As₂MgNa₂ (space group #127) / r²SCAN+rVV10 / density: 3.30 g/cm³ / cohesive energy: 2.58 eV/atom / states at Fermi level: 0.092 per eV per atom
Gd₂O₅V (space group #14) / r²SCAN+U / volume: 11.8 Å³/atom
RhTa₂Zn (space group #129), compare: mixture / BEEF-vdW / formation energy in BEEF-vdW: -0.330 eV per atom / spread of the formation energy over BEEF-vdW's ensemble: 0.020 eV per atom / spread of the energy above the mixture of its competing phases: 38 meV per atom / share of the ensemble in which it lies below the mixture of its competing phases: 63 %
Mg₃O₅Zn₂ (space group #139) / r2SCAN / volume: 12.1 Å³/atom